At the HISS level, nitrogen vacancy near the Si3N4/GaN(1-100) interface (distance from interface 2 into GaN = 3.4 Å, 4 bonds to Ga) (remark: one site in one model; the same calculation in HSE06 missed its lab check) shows an effective U for charge state 0 of 0.10 eV.

According to r²SCAN+rVV10, the band of the symmetric N-C stretch of CH3 bonded to N (3 modes per cell) at the reacting site after the step O-H* + HfCp(NMe2)3 → O-Hf(NMe2)3* + CpH on α-cristobalite SiO2(101) surface with 4.9 single silanol groups per nm² (cell area 1.6 nm²) (remark: the product may have lower forms) has an avg. bond length (stretching bonds) of 1.457 Å, a longitudinal interatomic force constant (Cartesian IFC) of the bond of 19.5 eV/Å² and a portion of the band attributable to the stated motion of 65 %.

According to PBE0-D3(BJ)/SMD//B3LYP-D4, the splitting of SiF3-OSi(OH)3 (SiO2 model cluster) at the Si–O bond by H2O2 (its O–O bond remaining unbroken) under aqueous conditions (plus 3 explicit H2O, etchant conc. 1 M, proceeding associatively) (remark: this method missed its lab check) has a ΔG(INT3, adduct) vs. separated reactants at 25 °C of 48.0 kJ mol⁻¹, a G_TS4 − ΣG(isolated reactants) at 25 °C (cleavage of the Si–O bond and transfer of H) of 59.6 kJ mol⁻¹ and a ΔG of the product complex vs. separated reactants (25 °C) of 48.0 kJ mol⁻¹.

At the r²SCAN+rVV10 level, one Pb atom on free-standing monolayer 1H-MoS2 with O in place of one S of the upper face (where it lands from above, in a periodic sheet of 81 atoms) shows an energy of the highest occupied state referenced to the atom-side vacuum level of -4.36 eV and a LUMO energy relative to the vacuum level on the atom's side of -4.22 eV.

At the ωB97M-V//ωB97X-D3(BJ) level, gaseous Mn(OH)(Me-amd)⁺ (cation of: (N,N'-dimethylacetamidinato)(hydroxo)manganese) shows a multiplicity of the most stable spin state of 5.

At the r²SCAN molecular dynamics level, one impact of a neutral 50 eV Ar atom on structurally rearranged model of a-Si3N4 with F and NH species (incident at 75° from the normal, on a line that passes 0.80 Å from H 0.7 Å above the top and 1.53 Å from N at the top, slab at 0 K, depths below the host's highest atom, negative above it) (remark: one trajectory, not a mean; a learned potential made the glass) shows an instantaneous projectile kinetic energy (t = 27.3 fs) of 40.24 eV, an instantaneous projectile kinetic energy (t = 31.9 fs) of 41.02 eV, an instantaneous projectile kinetic energy (t = 41.2 fs) of 41.25 eV, an instantaneous projectile kinetic energy (t = 54.8 fs) of 30.56 eV, an instantaneous projectile kinetic energy (t = 67.2 fs) of 27.92 eV and an instantaneous projectile kinetic energy (t = 78.4 fs) of 27.99 eV.

According to RPBE//r²SCAN+rVV10, the reaction O-Ti(NMe2)3* → O-TiH(NMe2)2* + MeN=CH2 (β-hydride elimination; following O-H* + Ti(NMe2)4 → O-Ti(NMe2)3* + HNMe2; the grafted Ti is bonded to one O of the surface) on hydroxylated anatase TiO2(001) with 4.7×10¹⁴ cm⁻² terminal OH groups (1.28 nm² surface cell) (remark: not checked against measurements; the saddle may be that of another motion; the starting surface has a lower form) has an activation energy of 2.25 eV, an Ea,rev (from adsorbed products) of 0.36 eV and an overall barrier height, largest energy difference between any state and a later, higher one, counting desorption of 2.25 eV.

At the r2SCAN level, a free-standing 0.62 nm diameter [100] nanowire of Al3Hf (I4/mmm) (D022 structure, 7 atoms per repeat, as Al5Hf2) (remark: not checked against measurements; magnetic here, unlike the bulk, perhaps spuriously) shows a formation energy per atom relative to the bulk compound at 0 K (chemical potential of excess atoms taken from hafnium metal) of 1.437 eV atom⁻¹ and a nominal-area surface energy γ (0 K, excess atoms at the chemical potential of bulk Hf metal) of 2.11 J/m^2.

According to r²SCAN ΔSCF on HSE06+D3(BJ) geometries, a Si atom (bonded to 3 O at 1.62 to 1.66 Å and 1 Si at 2.35 Å; 1.6 Å from the defect's centre; 3.1 Å into the amorphous SiO2 from the interface) at an O vacancy (charge 0; 1.8 Å into the amorphous SiO2 from the interface) in a stack of amorphous SiO2 on monolayer MoS2 (remark: atoms' shifts narrowly missed their lab check; one small model of the interface; the frozen core made Si's shifts 12% too large in test molecules) has a Si 2p chemical shift relative to the same atom in the absence of the defect of -0.86 eV.

According to PBEsol on r²SCAN geometries, an Pd-atom interstitial in amorphous SiCN:H film material with hydrogen concentration of 39 at.% (charge state q = +2, electron chemical potential at midgap, average over the cells' most stable sites) (remark: not checked against measurements; the glass is a bond-switching model; the glass settled further in some cells) has a solution energy relative to bulk Pd of 3.72 eV and a dissolution energy with respect to a free Pd atom of -0.73 eV.

According to RPBE on rescaled rev-vdW-DF2 geometries, Cl in-diffusion at the Si/Ti-terminated C54-TiSi2(131) surface (axes a < b < c, 1.4 Cl atoms/nm², from its most stable site on the surface to that 2.15 to 4.3 Å deep) (remark: not checked against measurements; the saddle leads to a state with a displaced host atom) has an overall classical barrier height (ZPE excluded) of 6.69 eV.

At the LAK on r²SCAN geometries level, an O atom (bonded to 1 In and 3 Zn; 2.96 Å from the defect) at an O vacancy (charge +2; the missing O was bonded to 4 In; nearest metals In at 2.3 Å, In at 2.5 Å, In at 2.7 Å, In at 2.8 Å and Zn at 3.1 Å) in amorphous In-Zn oxide (In:Zn = 1:1) (remark: such values missed their lab check; a learned potential made the glass; includes a lasting rearrangement of the glass) shows a ¹⁷O quadrupolar coupling constant C_Q of 2.31 MHz.

At the ωB97M-V/SMD//B3LYP-D4 level, F⁻-induced Si-O bond rupture with NH4⁺ present in the Si(OSiH3)2(OH)-OH cluster model of SiO2 in aqueous media (associative alternative to the most favorable pathway found, 1 M etchant as a preformed complex, 3 added explicit waters) (remark: this method missed its lab check) shows a largest free energy barrier at 25 °C measured from the reactants or any preceding minimum of 63.4 kJ mol⁻¹.

According to r²SCAN-D4/SMD//B3LYP-D4 with no outer waters, the aqueous conversion of [Sn(H3SiO4)(OH)4(H2O)]⁻ (octahedral, singlet, ligand bound by 1 O, protonated at O ×3) to [Sn(H3SiO4)(OH)4]⁻ (trigonal bipyramidal, singlet, ligand bound by 1 O, protonated at O ×3) (balanced by liquid water; ligand, in any protonation state: silicate) (remark: not checked against measurements) has a ΔG°(25 °C) of 7.8 kJ mol⁻¹.

According to PBEsol ΔSCF on HSE06 geometries, an Al atom (bonded to 3 O at 1.78 to 1.80 Å and 1 Al at 2.70 Å; 1.5 Å from the defect's centre; 5.6 Å into the amorphous Al2O3 from the interface) at an O vacancy (charge 0; 4.2 Å into the amorphous Al2O3 from the interface) in a stack of bilayer of a-HfO2 on top of a-Al2O3 (remark: atoms' shifts narrowly missed their lab check; one small model of the interface; the frozen core made Al's shifts 12% off in test molecules) has an Al 2p chemical shift relative to the same atom in the absence of the defect of -0.73 eV, an Al 2p core-level shift in the initial-state approximation, with respect to the same atom in the absence of the defect of -0.14 eV and an Al 2p ΔBE, final-state part (with defect minus without, same atom) of -0.59 eV.

At the r²SCAN+rVV10//rev-vdW-DF2 level, the reaction 29 NiSi(s) + Ni(EtCp)2(g) → 15 Ni2Si(s) + 14 SiC(s) + 9 H2(g) (remark: this method missed its lab check, putting depositions too far uphill) shows an electronic reaction energy ΔEr of -5.34 eV, a Gibbs free energy of reaction at 200 °C and 1 bar partial pressure of each gas of -11.01 eV, a Gibbs free energy of reaction at 300 °C and 1 bar partial pressure of each gas of -11.81 eV and a Gibbs free energy of reaction at 400 °C and 1 bar partial pressure of each gas of -12.59 eV.

According to r²SCAN+rVV10//rev-vdW-DF2, the reaction Ir(C2H4)2(acac)* → Ir(C2H4)(acac)* + C2H4* on Ir(211) precovered with 2.2 Si per nm² (1.82 nm² cell, acac: acetylacetonate) (remark: the same calculation in rev-vdW-DF2 missed its lab check on clean surfaces' barriers; an adsorbed state may be short-lived; only an estimate, as no saddle converged) has a reaction barrier measured from the adsorbed reactant of 0.67 eV.

At the G0W0@ωB97X-D3(BJ)//ωB97X-D3(BJ) level, gaseous IrF3 (name: iridium trifluoride) (remark: not checked against measurements) shows a binding energy of occupied level 1 counted down from the HOMO, degenerate levels counted once of 10.8 eV, a binding energy of occupied level 2 counted down from the HOMO, degenerate levels counted once of 10.9 eV, a binding energy of occupied level 3 counted down from the HOMO, degenerate levels counted once of 11.6 eV, a binding energy of occupied level 4 counted down from the HOMO, degenerate levels counted once of 11.7 eV, a binding energy of occupied level 5 counted down from the HOMO, degenerate levels counted once of 11.7 eV and a binding energy of occupied level 6 counted down from the HOMO, degenerate levels counted once of 14.5 eV.

At the r²SCAN+rVV10 level, a free-standing (112) film of 8 cation layers cut from tetragonal (P42/nmc) HfO2 (indexed on a 3.6 × 3.6 × 5.2 Å cell, with 1 × (O replaced by NH) on each face per 36 Å² cell) (remark: not checked against measurements; it may have no barrier to the lower form; sensitive to the arrangement of H; only metastable; the k-mesh can miss a band edge) shows an EA (average of both surfaces) of 1.52 eV and a calculated energy gap (counting any surface states) of 4.35 eV.

According to HSE06, the H interstitial neighboring F incorporated on the O sublattice in HfZrO4 (Pc, No. 7) (O position, neighbour shell 1 Hf + 2 Zr averaging 2.11 Å, spin moment 1 μB at q = +1, 0 μB at q = 0, metastable at q = 0) (remark: one charge is never the lowest (negative U); from an extrapolated curve; such barriers missed their lab check, and real ones can be far lower) has a height of the crossing point above the initial-state minimum in the configuration coordinate diagram, electron capture at q = +1 of 0.13 eV and an electron capture barrier from Marcus theory (initial charge state +1) of 0.12 eV.

According to r2SCAN, the 60 Zn atoms in Ga-Zn-O in the amorphous phase (Ga:Zn at. ratio 1:5) (defect-free, melt-quenched sample 6) (remark: not checked against measurements; a learned potential made the glass) has an initial-state σ(ΔEB) of Zn 1s across atoms of 0.23 eV, a lowest initial-state Zn 1s core-level shift (CLS) with respect to the mean binding energy of -0.45 eV and a maximum initial-state Zn 1s binding-energy shift relative to the mean over these atoms of 0.60 eV.

According to HSE06, a V_O–F complex near the Si(001)/Si4O5N2 interface (0.6 angstroms inside the silicon from interface 2) (remark: one site in one model; this method missed its lab check) has an E(+1/0) − EV, with EV of Si of 0.51 eV and an E(0/-1) − EV, with EV of Si of 0.92 eV.

According to detailed balance with unit sticking on rev-vdW-DF2, cyclo[CH(SiI3)CHCHCHCH]* on Si/Ti-terminated Ti5Si3(0001) (remark: this method missed its lab check on binding energies; the program warned about an electronic state; some starts fell apart, so it may be short-lived) has a log10 of the rate constant for desorption in s⁻¹ at 200 °C of -6.9, a log10 of the rate constant for desorption in s⁻¹ at 300 °C of -2.3 and a log10 of the rate constant for desorption in s⁻¹ at 400 °C of 0.9.

At the harmonic transition-state theory on RPBE//rev-vdW-DF2 level, the reaction AlH(CH3)2* → AlH(CH3)* + CH3* on Al/Co-terminated CoAl(110) precovered with 14.3 Al per nm² (0.91 nm² cell) (remark: it may split as it lands) shows a log10 k_fwd (s⁻¹) at 200 °C of 11.9, a log10 k_fwd (s⁻¹) at 300 °C of 12.1 and a log10 k_fwd (s⁻¹) at 400 °C of 12.2.